First-principles data

At the HSE level, an Al–vacancy defect pair (Al(Zn)–V(Zn)) in ZnO (charge 0, spin 1/2, about C1 symmetry, nucleus: Zn with 4 O at 1.97 to 1.98 Å, 4.81 Å from the atom with the most spin) shows a quadrupole coupling eQVzz/h of ⁶⁷Zn of 2.69 MHz, a field-gradient asymmetry η of 0.23, a net spin on the atom (in its Voronoi cell) of 0.001 electrons, a net p spin on the atom (in its PAW sphere) of 0.001 electrons and a net d spin on the atom (in its PAW sphere) of 0.001 electrons.
According to DD-PBE0 on HSE06 geometries, a Sn–Zn defect pair (Sn(In)–Zn(Ga)) in InGaZnO4 (P2/m, monoclinic) (Ga and Zn ordered in rows, charge +1, spin 1/2, on the In site with 6 O at a mean 2.19 Å, about Cs symmetry, nucleus: Zn with 5 O at 1.96 to 2.19 Å, 2.07 Å from the atom with the most spin, mean of 2 alike) has a quadrupole coupling eQVzz/h of ⁶⁷Zn of 19.1 MHz and a net spin on the atom (in its Voronoi cell) of -0.002 electrons.